Computed values

At the RPBE on rescaled rev-vdW-DF2 geometries level, a single F-for-Si substitution in the terminating Ni/Si plane of NiSi(010) (b < a < c setting, F relaxes off-site) (remark: the same calculation in rev-vdW-DF2 missed its lab check on pure metals; metastable, as the impurity lies lower away from the site) shows a F-for-Si substitutional energy with μ(F) = E(HF, gas) − ½E(H2, gas) and μ(Si) = E(solid Si) per atom of 0.37 eV and a segregation energy E_seg with respect to the same type of site at a depth of 5.0 Å (negative if this site is favoured) of -2.58 eV.
At the r²SCAN+rVV10 on rescaled rev-vdW-DF2 geometries level, one titanium atom replacing silicon in the outermost plane of the silicon-terminated (111) face of TiSi2 in the C54 structure (axis convention a < b < c, Ti relaxes away from the substitutional site) (remark: the same calculation in rev-vdW-DF2 missed its lab check on pure metals; the clean surface is partly reconstructed) shows an energy to replace one silicon atom with titanium using the elemental solids as reservoirs of 0.94 eV and a segregation energy E_seg with respect to the same type of site at a depth of 4.4 Å (negative if this site is favoured) of 0.18 eV.
According to BEEF-vdW on rescaled rev-vdW-DF2 geometries, Pt in place of one Mo atom 4.6 Å below the Mo/Si-terminated tetragonal MoSi2(110) surface (remark: the same calculation in rev-vdW-DF2 missed its lab check on pure metals) has an energy to replace one molybdenum atom with platinum using the elemental solids as reservoirs of 1.99 eV.
According to RPBE on rescaled rev-vdW-DF2 geometries, the Ag_Rh defect 2.2 Å below the Rh(111) surface (remark: the same calculation in rev-vdW-DF2 missed its lab check on pure metals) has an energy to replace one rhodium atom with silver using the elemental solids as reservoirs of 1.14 eV and a segregation energy E_seg with respect to the same type of site at a depth of 4.3 Å (negative if this site is favoured) of -0.08 eV.
According to RPBE on rescaled rev-vdW-DF2 geometries, substitutional Al at a lattice site 0.7 Å below the stepped Mo(321) surface (remark: the same calculation in rev-vdW-DF2 missed its lab check on pure metals) has an energy to replace one molybdenum atom with aluminum using the elemental solids as reservoirs of -1.21 eV and a segregation energy E_seg with respect to the same type of site at a depth of 4.0 Å (negative if this site is favoured) of -0.71 eV.